Calculated properties

an optimally tuned hybrid (PBE-based) gives BeAlF5 [I-4] a calculated excess of the least direct gap over the band gap, by the optimally tuned hybrid of 0.08 eV, a tuned share of exact exchange at short range of 48.0 % and a spread of the Wannier function that it's tuned on of 0.53 Å².
an optimally tuned hybrid (PBE-based, with a spin-orbit correction) predicts that SrTiO3 [R-3c] has a calculated excess of the least direct gap over the band gap, by the optimally tuned hybrid of 0.00 eV.
an optimally tuned hybrid (PBE-based, with a spin-orbit correction) gives Ruddlesden-Popper barium orthoplumbate [I4/mmm] a calculated excess of the least direct gap over the band gap, by the optimally tuned hybrid of 0.63 eV.
an optimally tuned hybrid (PBE-based, with a spin-orbit correction) gives Rb2CdBr2F2 [I4/mmm] a calculated excess of the least direct gap over the band gap, by the optimally tuned hybrid of 0.05 eV.